Task: estimate the GGA-PBEsol result for polar orthorhombic (Pca21) Hf0.5Zr0.5O2 with Y on 6.25% of the cation sites and Ta on 6.25% of the cation sites (stress-free, one quasi-random Hf14Zr14Y2Ta2O64 cell, uniform polarization reversal with oxygen crossing the cation planes, through Pbcm) (remark: not checked against measurements).
Answer: barrier height for polarization switching 146.7 meV per formula unit, energy of the switched state relative to the initial state, with the dopant sites unchanged 0.2 meV per formula unit and spontaneous polarization P_s (half the switched charge along c) 67.1 μC cm⁻²

Task: estimate the r²SCAN result for Mo substituting for Si at the coincidence interface of tetragonal MoSi2(110) with Ti(0001) (substituting on the most compressed Si site, one antisite atom per 0.71 nm², matched at 4:9 surface cells, rotated by 0.1°, Ti strained by 2.8% and 2.5%) (remark: not checked against measurements; an idealized interface, with no sites tried inside the Ti; a lower, rearranged form isn't counted).
Answer: impurity segregation energy with respect to a substitutional lattice site in bulk MoSi2 (negative if bound) -2.12 eV

Task: estimate the ωB97M-V/SMD//B3LYP-D4 result for the second transition state in the aqueous cleavage of the Si-H bond of Si-H on the dimer of a nine-atom cage cut from Si(100) and capped with H (a cluster model of silicon) by HF2⁻ (3 further explicit waters, etchant at 1 mol/L, associative path; at this point: Si-H breaks and H transfer).
Answer: Si-H Wiberg bond order (bond to the leaving group) 0.36, q_IAO(central Si) 0.55 e and IAO partial charge of the leaving hydrogen atom -0.30 e

Q: What does r2SCAN+rVV10 give for one Y atom on substrate-free monolayer 1H-MoS2 with one vacant Mo site (at the global energy minimum)?
A: The distance of the atom from the monolayer mid-plane is 0.00 Å, the Bader effective charge of Y, positive for electron loss is 1.80 e, the Hirshfeld moment on Y is 0.07 μ_B, the total spin magnetic moment is 1 μ_B, the shortest Y-S distance is 2.62 Å and the shortest Y-Mo distance is 3.29 Å.

Task: estimate the ωB97X-D3(BJ) result for the transition state of the gas-phase ligand exchange Cu(acac)2 + AlH3 → CuH(acac) + AlH2(acac) (doublet path, step 1 of 2; acac: acetylacetonate).
Answer: d(Cu–O) for the bond broken by the reaction 1.96 Å, Mayer bond index of the Cu-O bond that the reaction cleaves 0.74, d(Al–H) for the bond broken by the reaction 1.66 Å, Mayer bond index of the Al-H bond that the reaction cleaves 0.69, copper–hydrogen distance for the bond that the reaction forms 1.89 Å and Cu–H Mayer BO (bond made in the reaction) 0.30

Task: estimate the r2SCAN+rVV10//rev-vdW-DF2 result for the reaction CH3C(CH2)N* → CH3CCH2* + N* on N-terminated ε-TaN(10-11) (remark: not checked against measurements).
Answer: energy change of the surface reaction, each species adsorbed on its own -0.15 eV

Q: What does scalar-relativistic CCSD(T) give for an isolated pair of neutral H and Mn atoms (lowest electronic state found, classical scattering by the repulsive part of the potential, by centre-of-mass energy) (remark: not checked against measurements; less sure, as one determinant describes the pair poorly)?
A: The transport cross-section σ_tr at E = 100 eV is 0.767 Å², the transport cross-section σ_tr at E = 300 eV is 0.353 Å², the transport cross-section σ_tr at E = 1000 eV is 0.119 Å² and the transport cross-section σ_tr at E = 3000 eV is 0.0335 Å².

Q: What does r2SCAN+rVV10 give for the reaction Si-O + HF → Si-F + H-O of one molecule with one Si-O bond in silicon oxycarbide (amorphous, 9 at% C, 0 at% H, model formula Si42C10O64) (at one 1.68 Å bond picked for a low product, with the attacked Si bonded to 3 O and 1 C, and the leaving O to 2 Si at an angle of 125° to the bond, with the molecule beside it, before it reacts) (remark: the glass is a bond-switching model)?
A: The net atomic charge on the attacked Si (Bader) is 3.13 e, the net atomic charge of the leaving O from Bader analysis is -1.61 e, the net Bader charge on the reacting molecule's F is -0.78 e and the net Bader charge on the transferring H is 0.74 e.

Task: estimate the HSE result for a Si atom (bonded to 5 O at 1.61 to 1.82 Å; 0.3 Å into the amorphous HfO2 from the SiO2/HfO2 interface nearest the channel's lower face) in a stack of La-doped HfO2/SiO2 on Si(001) (remark: one small model of the interface).
Answer: ground-state Si partial charge from intrinsic atomic orbitals 1.71 e

Q: What does RPBE//r2SCAN+rVV10 give for the reaction SiH3CH3(g) → SiH2CH3* + H* (dissociative adsorption) at the two atoms of the upper terrace's last dimer (bare Si and bare Si) on clean Si(001)-(2×1) with rebonded SB steps (4.73 nm² surface cell) (remark: r2SCAN+rVV10 missed its lab check on barriers; a structure isn't fully relaxed; the steps were kept buckled, though a level form with spins is lower in some methods)?
A: The transition-state energy relative to the adsorbed state is 0.25 eV and the energetic span δE, max(E_j − E_i) with state j after state i is 0.28 eV.

Q: What does r2SCAN+rVV10 give for the etch step (*O)2SiF2 + H(g) → (*O)SiF2• + *OH (H• breaking the Si-O back bond, from the O side; once the site has reacted with 1 HF) on amorphous SiO2 with a surface OH concentration of 4.1 × 10¹⁴ cm⁻² (initial bonds (Å) of one Si at the site: F 1.57, F 1.58, O 1.60, O 1.61, bond broken: 1.61 Å, cell area: 1.45 nm²) (remark: not checked against measurements; one patch of a glass that a learned potential made; one site of one small amorphous model; the surface is metastable, as it has a lower form)?
A: The E_ads = E(surface + reactant) − E(surface) − E(reactant) is -0.05 eV and the energy of the product state with respect to the non-interacting reactants is 0.35 eV.

Task: estimate the RPBE//r2SCAN+rVV10 result for the reaction Al* + 3 F* + HCl(g) → Al vacancy + AlF2Cl(g) + HF(g) at a top Al atom (originally bonded to 5 F) on amorphous AlF3 (1.39 nm² cell) (remark: r2SCAN+rVV10 missed its lab check on which materials etch; one site of one small amorphous model).
Answer: total reaction energy per atom removed 2.62 eV